Relaxed structures from a DFT study of a neutral Sb atom on N's site in clean InN(10-10)

They can include metastable forms and reference structures, such as a clean host or a free molecule. Learned potentials proposed many of the starting structures, and made any amorphous part.

A slab (H16In80N79Sb), relaxed in r2SCAN+rVV10 with the first 48 atoms held:
176
Lattice="14.1508 0 0 0 11.4112 0 0 0 27.5" pbc="T T F"
H 0 5.147 6
H 3.538 5.147 6
H 7.075 5.147 6
H 10.613 5.147 6
H 0 10.852 6
H 3.538 10.852 6
H 7.075 10.852 6
H 10.613 10.852 6
H 0 2.487 6.701
H 3.538 2.487 6.701
H 7.075 2.487 6.701
H 10.613 2.487 6.701
H 0 8.193 6.701
H 3.538 8.193 6.701
H 7.075 8.193 6.701
H 10.613 8.193 6.701
In 0 0 7.658
In 3.538 0 7.658
In 7.075 0 7.658
In 10.613 0 7.658
N 0 2.165 7.658
N 3.538 2.165 7.658
N 7.075 2.165 7.658
N 10.613 2.165 7.658
In 0 5.706 7.658
In 3.538 5.706 7.658
In 7.075 5.706 7.658
In 10.613 5.706 7.658
N 0 7.87 7.658
N 3.538 7.87 7.658
N 7.075 7.87 7.658
N 10.613 7.87 7.658
In 1.769 2.853 8.68
In 5.307 2.853 8.68
In 8.844 2.853 8.68
In 12.382 2.853 8.68
N 1.769 5.018 8.68
N 5.307 5.018 8.68
N 8.844 5.018 8.68
N 12.382 5.018 8.68
In 1.769 8.558 8.68
In 5.307 8.558 8.68
In 8.844 8.558 8.68
In 12.382 8.558 8.68
N 1.769 10.723 8.68
N 5.307 10.723 8.68
N 8.844 10.723 8.68
N 12.382 10.723 8.68
N 1.769 2.141 10.702
N 5.307 2.141 10.703
N 8.844 2.141 10.702
N 12.382 2.142 10.704
In 1.77 5.671 10.721
In 5.307 5.671 10.721
In 8.843 5.671 10.721
In 12.382 5.669 10.724
N 1.769 7.845 10.701
N 5.307 7.845 10.702
N 8.844 7.845 10.701
N 12.382 7.844 10.702
In 1.769 11.378 10.72
In 5.307 11.378 10.72
In 8.845 11.378 10.72
In 12.382 11.378 10.72
In 0.001 2.831 11.739
In 3.538 2.831 11.738
In 7.076 2.831 11.738
In 10.612 2.831 11.739
In 0 8.535 11.735
In 3.538 8.537 11.735
In 7.076 8.536 11.735
In 10.613 8.535 11.735
N 0.003 4.994 11.758
N 3.539 4.994 11.759
N 7.074 4.994 11.759
N 10.61 4.994 11.758
N 0 10.699 11.752
N 3.538 10.699 11.752
N 7.076 10.699 11.752
N 10.613 10.699 11.752
N 0.005 2.139 13.781
N 3.538 2.139 13.779
N 7.075 2.139 13.779
N 10.608 2.139 13.781
In 0.008 5.675 13.801
In 3.541 5.678 13.801
In 7.072 5.678 13.801
In 10.605 5.675 13.801
N 0.002 7.842 13.776
N 3.538 7.844 13.775
N 7.075 7.844 13.775
N 10.611 7.842 13.776
In 0.001 11.383 13.793
In 3.537 11.384 13.792
In 7.077 11.384 13.792
In 10.612 11.383 13.792
In 1.773 2.833 14.801
In 5.307 2.834 14.795
In 8.84 2.833 14.801
In 12.382 2.83 14.792
N 1.779 4.995 14.834
N 5.307 4.996 14.835
N 8.834 4.995 14.834
N 12.382 4.991 14.803
In 1.769 8.536 14.793
In 5.307 8.54 14.788
In 8.844 8.536 14.792
In 12.382 8.538 14.786
N 1.769 10.699 14.813
N 5.307 10.701 14.809
N 8.844 10.699 14.813
N 12.382 10.699 14.81
N 5.307 2.139 16.84
N 12.382 2.131 16.838
N 1.771 7.831 16.837
N 5.307 7.841 16.834
N 8.843 7.831 16.837
N 12.382 7.839 16.832
N 1.781 2.143 16.852
N 8.832 2.143 16.852
In 1.781 5.664 16.895
In 5.307 5.677 16.889
In 8.832 5.664 16.895
In 12.382 5.669 16.855
In 1.766 11.383 16.866
In 5.307 11.379 16.862
In 8.847 11.383 16.866
In 12.382 11.373 16.868
In -0.001 2.844 17.821
In 3.555 2.842 17.847
In 7.059 2.842 17.847
In 10.614 2.844 17.821
In 0 8.551 17.812
In 3.537 8.555 17.811
In 7.076 8.555 17.811
In 10.613 8.551 17.812
N 3.558 5.004 17.946
N 7.055 5.004 17.946
N 10.618 4.998 17.869
N 14.146 4.998 17.869
N 0.001 10.704 17.878
N 3.537 10.706 17.865
N 7.076 10.706 17.865
N 10.612 10.704 17.878
N -0.001 2.111 19.904
N 3.552 2.099 19.912
N 7.061 2.099 19.912
N 10.614 2.111 19.904
N 3.53 7.836 19.89
N 7.083 7.836 19.89
N 10.62 7.821 19.898
N 14.144 7.821 19.898
In 3.502 5.677 20.048
In 7.112 5.677 20.048
In 10.641 5.666 19.986
In 14.123 5.666 19.986
In 3.525 11.352 19.981
In 7.088 11.352 19.981
In 10.618 11.373 19.999
In 14.146 11.373 19.999
In 1.776 2.983 20.669
In 8.837 2.983 20.669
In 12.382 2.993 20.675
In 1.758 8.703 20.666
In 5.307 8.698 20.686
In 8.856 8.703 20.666
In 12.382 8.707 20.67
In 5.307 2.787 20.891
N 1.717 5.001 20.921
N 8.896 5.001 20.921
N 1.763 10.724 20.94
N 5.307 10.732 20.922
N 8.85 10.724 20.94
N 12.382 10.726 20.944
N 12.382 5.012 20.953
Sb 5.307 5.188 22.172

A slab (H16In80N79Sb), relaxed in r2SCAN+rVV10 with the first 48 atoms held:
176
Lattice="14.1508 0 0 0 11.4112 0 0 0 27.5" pbc="T T F"
H 0 5.147 6
H 3.538 5.147 6
H 7.075 5.147 6
H 10.613 5.147 6
H 0 10.852 6
H 3.538 10.852 6
H 7.075 10.852 6
H 10.613 10.852 6
H 0 2.487 6.701
H 3.538 2.487 6.701
H 7.075 2.487 6.701
H 10.613 2.487 6.701
H 0 8.193 6.701
H 3.538 8.193 6.701
H 7.075 8.193 6.701
H 10.613 8.193 6.701
In 0 0 7.658
In 3.538 0 7.658
In 7.075 0 7.658
In 10.613 0 7.658
N 0 2.165 7.658
N 3.538 2.165 7.658
N 7.075 2.165 7.658
N 10.613 2.165 7.658
In 0 5.706 7.658
In 3.538 5.706 7.658
In 7.075 5.706 7.658
In 10.613 5.706 7.658
N 0 7.87 7.658
N 3.538 7.87 7.658
N 7.075 7.87 7.658
N 10.613 7.87 7.658
In 1.769 2.853 8.68
In 5.307 2.853 8.68
In 8.844 2.853 8.68
In 12.382 2.853 8.68
N 1.769 5.018 8.68
N 5.307 5.018 8.68
N 8.844 5.018 8.68
N 12.382 5.018 8.68
In 1.769 8.558 8.68
In 5.307 8.558 8.68
In 8.844 8.558 8.68
In 12.382 8.558 8.68
N 1.769 10.723 8.68
N 5.307 10.723 8.68
N 8.844 10.723 8.68
N 12.382 10.723 8.68
N 1.772 2.14 10.704
N 5.304 2.14 10.704
N 8.84 2.142 10.707
N 12.386 2.142 10.707
In 1.77 5.67 10.719
In 5.305 5.67 10.719
In 8.841 5.671 10.717
In 12.385 5.671 10.717
N 1.77 7.845 10.701
N 5.305 7.845 10.701
N 8.843 7.846 10.699
N 12.384 7.846 10.699
In 1.771 11.378 10.723
In 5.305 11.378 10.723
In 8.842 11.38 10.723
In 12.384 11.38 10.723
In 0.006 2.827 11.747
In 3.538 2.826 11.749
In 7.069 2.827 11.747
In 10.613 2.827 11.741
N 0.002 4.99 11.749
N 7.074 4.99 11.749
N 10.613 4.989 11.738
In 0.001 8.54 11.73
In 3.538 8.536 11.736
In 7.075 8.54 11.73
In 10.613 8.543 11.724
N 3.538 4.99 11.752
N 0.002 10.703 11.762
N 3.538 10.699 11.763
N 7.073 10.703 11.762
N 10.613 10.706 11.759
N 0.017 2.14 13.794
N 3.538 2.132 13.792
N 7.058 2.14 13.794
N 10.613 2.144 13.789
In 0.003 5.677 13.786
In 3.538 5.674 13.789
In 7.072 5.677 13.786
In 10.613 5.681 13.769
N 3.538 7.842 13.776
N 7.078 7.843 13.766
N 10.613 7.847 13.758
N 14.148 7.843 13.766
In 0.008 11.385 13.807
In 3.538 11.377 13.808
In 7.068 11.385 13.807
In 10.613 11.389 13.803
In 1.783 2.821 14.834
In 5.292 2.822 14.834
In 8.832 2.829 14.8
In 12.394 2.829 14.8
N 1.77 4.983 14.805
N 5.305 4.983 14.805
N 8.85 4.991 14.789
N 12.376 4.991 14.789
In 1.763 8.537 14.784
In 5.312 8.537 14.784
In 8.849 8.549 14.773
In 12.377 8.549 14.773
N 1.771 10.701 14.843
N 5.304 10.701 14.843
N 8.841 10.711 14.827
N 12.386 10.711 14.827
In 8.857 5.686 16.825
In 12.37 5.686 16.826
N 1.737 7.819 16.821
N 5.339 7.819 16.821
N 8.843 7.853 16.81
N 12.383 7.853 16.81
N 1.806 2.134 16.893
N 5.269 2.134 16.893
N 8.832 2.146 16.854
N 12.394 2.146 16.854
In 1.758 5.652 16.851
In 5.317 5.652 16.851
In 1.79 11.375 16.909
In 5.285 11.375 16.909
In 8.843 11.388 16.889
In 12.384 11.388 16.889
In 10.613 2.894 17.78
N 7.095 4.946 17.812
N 14.131 4.946 17.812
In 3.538 8.491 17.764
In 10.613 8.526 17.816
In 7.085 8.625 17.79
In 14.142 8.625 17.79
In 0.024 2.792 17.883
In 7.052 2.792 17.882
N 3.538 4.967 17.857
N 10.613 5.049 17.899
N 3.538 10.64 17.908
N 10.613 10.683 17.875
N 0.007 10.776 17.935
N 7.068 10.777 17.935
In 3.538 2.803 17.993
N 10.613 2.107 19.827
In 7.282 5.73 19.816
In 13.944 5.729 19.816
N 3.537 7.831 19.829
N 7.267 7.83 19.785
N 13.959 7.83 19.786
In 3.537 5.678 19.899
N 10.613 7.856 19.935
N 0.043 2.179 20.02
N 7.032 2.179 20.02
In 10.613 11.392 19.965
In 10.613 5.697 20.051
In 3.538 10.659 20.121
In 0.111 11.365 20.112
In 6.964 11.364 20.112
In 8.894 2.937 20.66
In 12.332 2.937 20.66
In 8.875 8.82 20.677
In 12.351 8.82 20.677
In 1.647 8.198 20.771
In 5.428 8.197 20.771
Sb 3.538 1.927 20.85
N 1.65 5.554 20.914
N 5.425 5.555 20.913
N 8.857 4.961 20.97
N 12.369 4.961 20.97
N 1.681 10.271 20.986
N 5.395 10.27 20.986
N 8.837 10.839 20.959
N 12.389 10.839 20.959
In 1.394 3.494 21.105
In 5.681 3.495 21.104

A slab (H16In80N79Sb), relaxed in r2SCAN+rVV10 with the first 48 atoms held:
176
Lattice="14.1508 0 0 0 11.4112 0 0 0 27.5" pbc="T T F"
H 0 5.147 6
H 3.538 5.147 6
H 7.075 5.147 6
H 10.613 5.147 6
H 0 10.852 6
H 3.538 10.852 6
H 7.075 10.852 6
H 10.613 10.852 6
H 0 2.487 6.701
H 3.538 2.487 6.701
H 7.075 2.487 6.701
H 10.613 2.487 6.701
H 0 8.193 6.701
H 3.538 8.193 6.701
H 7.075 8.193 6.701
H 10.613 8.193 6.701
In 0 0 7.658
In 3.538 0 7.658
In 7.075 0 7.658
In 10.613 0 7.658
N 0 2.165 7.658
N 3.538 2.165 7.658
N 7.075 2.165 7.658
N 10.613 2.165 7.658
In 0 5.706 7.658
In 3.538 5.706 7.658
In 7.075 5.706 7.658
In 10.613 5.706 7.658
N 0 7.87 7.658
N 3.538 7.87 7.658
N 7.075 7.87 7.658
N 10.613 7.87 7.658
In 1.769 2.853 8.68
In 5.307 2.853 8.68
In 8.844 2.853 8.68
In 12.382 2.853 8.68
N 1.769 5.018 8.68
N 5.307 5.018 8.68
N 8.844 5.018 8.68
N 12.382 5.018 8.68
In 1.769 8.558 8.68
In 5.307 8.558 8.68
In 8.844 8.558 8.68
In 12.382 8.558 8.68
N 1.769 10.723 8.68
N 5.307 10.723 8.68
N 8.844 10.723 8.68
N 12.382 10.723 8.68
N 1.772 2.14 10.705
N 5.304 2.14 10.705
N 8.848 2.139 10.703
N 12.379 2.139 10.703
In 1.771 5.672 10.72
In 5.305 5.672 10.72
In 8.856 5.676 10.711
In 12.37 5.676 10.711
N 1.767 7.848 10.705
N 5.309 7.848 10.705
N 8.848 7.85 10.705
N 12.378 7.85 10.705
In 1.77 11.377 10.722
In 5.306 11.377 10.722
In 8.847 11.377 10.722
In 12.379 11.377 10.722
In -0.001 2.824 11.738
In 3.538 2.835 11.744
In 7.076 2.824 11.738
In 10.613 2.829 11.745
N 7.087 4.986 11.72
N 14.139 4.986 11.72
In 3.538 8.533 11.741
In 7.079 8.543 11.738
In 10.613 8.541 11.749
In 14.147 8.543 11.738
N 3.538 4.998 11.76
N 10.613 4.995 11.763
N 3.538 10.698 11.76
N 7.077 10.705 11.759
N 10.613 10.703 11.766
N 14.149 10.705 11.759
In 7.119 5.676 13.742
In 14.107 5.676 13.742
N 7.081 2.144 13.783
N 10.613 2.141 13.788
N 14.145 2.144 13.783
N 3.538 2.155 13.792
In 3.538 5.662 13.811
In 10.613 5.683 13.803
N 3.538 7.828 13.784
N 7.083 7.842 13.78
N 14.144 7.842 13.779
N 10.613 7.85 13.793
In 3.538 11.399 13.797
In 7.082 11.391 13.801
In 10.613 11.384 13.81
In 14.144 11.391 13.801
In 1.763 2.811 14.825
In 5.312 2.811 14.825
In 8.846 2.835 14.81
In 12.38 2.835 14.81
N 1.718 4.98 14.753
N 5.358 4.98 14.753
N 8.85 5.001 14.835
N 12.377 5.001 14.835
In 8.842 8.54 14.814
In 12.384 8.54 14.814
In 1.77 8.554 14.776
In 5.305 8.554 14.776
N 1.77 10.701 14.803
N 5.305 10.701 14.803
N 8.842 10.702 14.835
N 12.384 10.702 14.835
In 1.51 5.777 16.73
In 5.566 5.777 16.73
N 1.723 1.999 16.832
N 5.352 1.999 16.832
N 1.727 7.939 16.848
N 5.349 7.939 16.848
N 8.84 2.145 16.859
N 12.387 2.145 16.859
In 8.894 5.672 16.901
In 12.332 5.672 16.901
N 8.854 7.842 16.864
N 12.372 7.842 16.864
In 1.752 11.242 16.893
In 5.324 11.242 16.893
In 8.845 11.39 16.89
In 12.382 11.39 16.89
In 0.021 2.848 17.836
In 7.054 2.848 17.836
In 10.613 2.838 17.847
In 10.613 8.578 17.846
In 3.538 2.456 17.855
N 7.155 5.005 17.941
N 10.613 4.985 17.934
N 14.071 5.005 17.941
In 3.538 8.423 17.949
In 7.112 8.565 17.887
In 14.114 8.565 17.887
N 7.106 10.707 17.942
N 10.613 10.729 17.908
N 14.12 10.707 17.942
N 3.538 10.631 17.968
Sb 3.538 5.094 18.281
N 10.613 2.132 19.942
N 0.019 2.172 19.931
N 7.057 2.172 19.931
N 10.613 7.842 19.931
In 7.089 0.016 20.039
In 14.137 0.016 20.039
N 3.538 2.035 20.039
In 10.613 5.687 20.038
N 0.014 7.819 19.97
N 7.061 7.819 19.97
In 10.613 11.389 20.035
In 0.046 5.665 20.085
In 7.03 5.665 20.085
In 3.538 11.314 20.123
N 3.538 7.868 20.222
In 1.797 3.008 20.747
In 5.279 3.008 20.747
In 8.843 3.033 20.694
In 12.384 3.033 20.694
In 8.846 8.713 20.71
In 12.381 8.713 20.709
In 1.713 8.773 20.803
In 5.362 8.773 20.803
N 8.841 5.051 20.974
N 12.385 5.051 20.974
In 3.538 5.804 20.954
N 8.846 10.736 20.968
N 12.38 10.736 20.968
N 1.724 10.791 21.039
N 5.352 10.791 21.039
N 1.642 4.975 21.345
N 5.433 4.975 21.345

A slab (H16In80N79Sb), relaxed in r2SCAN+rVV10 with the first 48 atoms held:
176
Lattice="14.1508 0 0 0 11.4112 0 0 0 27.5" pbc="T T F"
H 0 5.147 6
H 3.538 5.147 6
H 7.075 5.147 6
H 10.613 5.147 6
H 0 10.852 6
H 3.538 10.852 6
H 7.075 10.852 6
H 10.613 10.852 6
H 0 2.487 6.701
H 3.538 2.487 6.701
H 7.075 2.487 6.701
H 10.613 2.487 6.701
H 0 8.193 6.701
H 3.538 8.193 6.701
H 7.075 8.193 6.701
H 10.613 8.193 6.701
In 0 0 7.658
In 3.538 0 7.658
In 7.075 0 7.658
In 10.613 0 7.658
N 0 2.165 7.658
N 3.538 2.165 7.658
N 7.075 2.165 7.658
N 10.613 2.165 7.658
In 0 5.706 7.658
In 3.538 5.706 7.658
In 7.075 5.706 7.658
In 10.613 5.706 7.658
N 0 7.87 7.658
N 3.538 7.87 7.658
N 7.075 7.87 7.658
N 10.613 7.87 7.658
In 1.769 2.853 8.68
In 5.307 2.853 8.68
In 8.844 2.853 8.68
In 12.382 2.853 8.68
N 1.769 5.018 8.68
N 5.307 5.018 8.68
N 8.844 5.018 8.68
N 12.382 5.018 8.68
In 1.769 8.558 8.68
In 5.307 8.558 8.68
In 8.844 8.558 8.68
In 12.382 8.558 8.68
N 1.769 10.723 8.68
N 5.307 10.723 8.68
N 8.844 10.723 8.68
N 12.382 10.723 8.68
N 1.732 2.126 10.682
N 5.307 2.138 10.697
N 8.881 2.126 10.682
N 12.382 2.142 10.708
In 1.76 5.678 10.719
In 5.307 5.672 10.724
In 8.854 5.678 10.719
In 12.382 5.67 10.724
N 5.307 7.847 10.708
N 12.382 7.845 10.705
N 1.763 7.85 10.704
N 8.85 7.851 10.704
In 1.762 11.366 10.727
In 5.307 11.372 10.725
In 8.851 11.366 10.727
In 12.382 11.377 10.727
In 3.5 2.822 11.676
In 7.114 2.822 11.676
N 3.531 4.986 11.746
N 7.082 4.986 11.746
In 3.533 8.545 11.737
In 7.08 8.545 11.737
In 10.62 2.828 11.757
In 14.144 2.828 11.757
N -0.001 4.994 11.767
N 10.615 4.994 11.767
In 10.618 8.534 11.752
In 14.146 8.534 11.751
N 3.536 10.705 11.765
N 7.078 10.705 11.766
N 10.617 10.698 11.775
N 14.147 10.698 11.775
N 3.492 2.13 13.703
N 7.121 2.13 13.703
N -0.001 2.143 13.801
N 10.614 2.143 13.802
In 3.485 5.686 13.782
In 7.128 5.686 13.782
In 10.619 5.673 13.811
In 14.145 5.673 13.811
N -0.001 7.843 13.795
N 3.492 7.835 13.77
N 7.122 7.835 13.77
N 10.614 7.843 13.795
In 0 11.389 13.819
In 3.563 11.368 13.823
In 7.05 11.369 13.823
In 10.613 11.389 13.819
In 5.306 2.978 14.477
In 1.777 2.802 14.841
In 8.836 2.802 14.842
In 12.382 2.833 14.826
N 1.758 4.966 14.84
N 8.855 4.966 14.84
N 5.307 5.114 14.787
In 5.307 8.383 14.773
In 12.382 8.534 14.818
In 1.759 8.566 14.816
In 8.854 8.566 14.816
N 5.307 10.537 14.78
N 12.382 10.696 14.842
N 12.382 4.999 14.852
N 1.777 10.73 14.854
N 8.836 10.73 14.854
N 1.714 7.831 16.843
N 8.9 7.831 16.842
Sb 5.308 2.036 16.947
N 1.668 2.128 16.905
N 8.946 2.128 16.905
N 12.382 2.118 16.864
In 5.307 5.589 16.927
In 1.703 5.686 16.874
In 8.91 5.686 16.874
In 12.382 5.681 16.91
N 5.307 7.807 16.888
N 12.382 7.849 16.873
In 5.307 10.803 16.928
In 1.79 11.361 16.933
In 8.823 11.361 16.933
In 12.382 11.368 16.902
In 10.682 2.837 17.908
In 14.082 2.837 17.908
N 10.632 4.99 17.943
N 14.132 4.99 17.943
In 3.479 8.351 17.922
In 7.135 8.351 17.922
In 10.624 8.574 17.866
In 14.14 8.574 17.866
N 10.617 10.722 17.937
N 14.147 10.722 17.937
N 3.465 5.168 17.997
N 7.149 5.169 17.997
N 3.461 10.504 17.973
N 7.152 10.504 17.973
In 3.184 3.041 18.109
In 7.431 3.042 18.11
N 0.008 7.828 19.948
N 10.606 7.828 19.948
N 10.632 2.126 20.008
N 14.132 2.126 20.008
In 3.502 11.374 20.02
In 7.111 11.374 20.02
N 3.42 2.123 20.105
N 7.193 2.123 20.106
In 0.001 5.677 20.052
In 10.612 5.677 20.052
N 3.541 7.812 20.061
N 7.073 7.812 20.061
In 10.624 11.378 20.065
In 14.14 11.378 20.065
In 3.536 5.67 20.18
In 7.078 5.67 20.18
In 5.307 2.903 20.691
In 12.382 8.693 20.72
In 5.307 8.771 20.73
In 12.382 3.023 20.784
In 1.756 8.723 20.752
In 8.857 8.723 20.752
In 1.688 2.986 20.943
In 8.925 2.985 20.944
N 5.307 10.799 20.942
N 5.307 4.921 21
N 1.734 5.024 21.049
N 8.879 5.024 21.049
N 12.382 5.05 21.007
N 1.756 10.743 21.02
N 8.858 10.743 21.02
N 12.382 10.71 21.007

A slab (H16In80N79Sb), relaxed in r2SCAN+rVV10 with the first 48 atoms held:
176
Lattice="14.1508 0 0 0 11.4112 0 0 0 27.5" pbc="T T F"
H 0 5.147 6
H 3.538 5.147 6
H 7.075 5.147 6
H 10.613 5.147 6
H 0 10.852 6
H 3.538 10.852 6
H 7.075 10.852 6
H 10.613 10.852 6
H 0 2.487 6.701
H 3.538 2.487 6.701
H 7.075 2.487 6.701
H 10.613 2.487 6.701
H 0 8.193 6.701
H 3.538 8.193 6.701
H 7.075 8.193 6.701
H 10.613 8.193 6.701
In 0 0 7.658
In 3.538 0 7.658
In 7.075 0 7.658
In 10.613 0 7.658
N 0 2.165 7.658
N 3.538 2.165 7.658
N 7.075 2.165 7.658
N 10.613 2.165 7.658
In 0 5.706 7.658
In 3.538 5.706 7.658
In 7.075 5.706 7.658
In 10.613 5.706 7.658
N 0 7.87 7.658
N 3.538 7.87 7.658
N 7.075 7.87 7.658
N 10.613 7.87 7.658
In 1.769 2.853 8.68
In 5.307 2.853 8.68
In 8.844 2.853 8.68
In 12.382 2.853 8.68
N 1.769 5.018 8.68
N 5.307 5.018 8.68
N 8.844 5.018 8.68
N 12.382 5.018 8.68
In 1.769 8.558 8.68
In 5.307 8.558 8.68
In 8.844 8.558 8.68
In 12.382 8.558 8.68
N 1.769 10.723 8.68
N 5.307 10.723 8.68
N 8.844 10.723 8.68
N 12.382 10.723 8.68
N 1.728 2.122 10.663
N 5.347 2.122 10.663
N 8.845 2.145 10.711
N 12.381 2.145 10.712
In 1.713 5.685 10.716
In 5.362 5.685 10.716
In 8.851 5.665 10.727
In 12.376 5.665 10.727
N 1.719 7.838 10.697
N 5.356 7.838 10.697
N 8.846 7.845 10.708
N 12.38 7.845 10.708
In 1.793 11.35 10.743
In 5.282 11.35 10.743
In 8.843 11.382 10.729
In 12.383 11.382 10.729
In 3.538 2.981 11.456
N 3.538 5.124 11.732
In 3.538 8.369 11.716
N 3.538 10.521 11.713
In 7.078 2.799 11.788
In 10.613 2.828 11.755
In 14.149 2.799 11.787
N 7.091 4.965 11.781
N 10.613 4.997 11.785
N 14.135 4.965 11.781
In 10.613 8.532 11.754
In 7.093 8.562 11.758
In 14.134 8.562 11.758
N 0.004 10.727 11.79
N 7.072 10.727 11.79
N 10.613 10.697 11.77
N 7.192 2.129 13.843
N 10.613 2.117 13.788
N 14.034 2.129 13.843
In 7.142 5.688 13.804
In 10.613 5.688 13.829
In 14.084 5.688 13.804
N 3.538 7.817 13.831
N 7.131 7.834 13.783
N 14.096 7.834 13.783
N 10.613 7.853 13.806
In 3.538 10.805 13.844
In 10.613 11.368 13.819
Sb 3.538 2.032 13.893
In 3.538 5.597 13.858
In 0.016 11.368 13.855
In 7.06 11.368 13.855
In 8.859 8.551 14.846
In 12.367 8.551 14.846
In 8.927 2.824 14.875
In 12.3 2.824 14.875
N 8.868 4.987 14.882
N 12.358 4.987 14.882
N 1.694 5.133 14.921
N 5.382 5.133 14.921
In 1.705 8.366 14.885
In 5.37 8.366 14.884
N 1.691 10.519 14.913
N 5.385 10.519 14.913
N 8.852 10.708 14.871
N 12.374 10.708 14.871
In 1.413 2.998 15.075
In 5.663 2.998 15.075
N 8.866 2.136 16.932
N 12.36 2.136 16.932
In 8.849 5.672 16.939
In 12.377 5.672 16.939
N 8.845 7.843 16.895
N 12.381 7.843 16.895
In 1.75 11.365 16.91
In 5.326 11.365 16.91
In 8.853 11.374 16.934
In 12.373 11.374 16.934
N 1.68 2.131 17.037
N 5.395 2.131 17.037
In 1.755 5.68 17.021
In 5.321 5.681 17.021
N 1.76 7.831 16.969
N 5.316 7.831 16.969
In 3.538 2.816 17.883
In 10.613 2.853 17.946
In 3.538 8.584 17.893
In 7.094 8.569 17.907
In 10.613 8.553 17.889
In 14.132 8.569 17.907
N 3.538 10.739 17.927
In 7.15 2.836 18.016
In 14.076 2.836 18.016
N 3.538 4.97 17.966
N 7.106 4.992 17.99
N 10.613 5.008 17.968
N 14.12 4.992 17.99
N 7.088 10.72 17.967
N 10.613 10.707 17.965
N 14.138 10.72 17.967
N 3.538 2.12 19.992
N 10.613 2.126 20.035
N 3.538 7.822 19.975
N 7.085 7.825 19.992
N 10.613 7.825 19.975
N 14.141 7.825 19.992
N 7.106 2.115 20.089
N 14.12 2.115 20.089
In 3.538 5.667 20.084
In 7.09 5.673 20.109
In 10.613 5.675 20.085
In 14.137 5.673 20.109
In 3.538 11.378 20.06
In 7.083 11.371 20.096
In 10.613 11.377 20.089
In 14.143 11.371 20.096
In 1.769 8.7 20.742
In 5.306 8.7 20.742
In 1.774 2.996 20.765
In 5.302 2.996 20.765
In 8.863 3.009 20.848
In 12.363 3.009 20.848
In 8.852 8.704 20.761
In 12.374 8.704 20.761
N 1.767 5.021 21.017
N 5.308 5.021 21.017
N 1.775 10.721 21.002
N 5.301 10.721 21.002
N 8.851 10.723 21.036
N 12.376 10.723 21.035
N 8.857 5.038 21.057
N 12.369 5.038 21.057
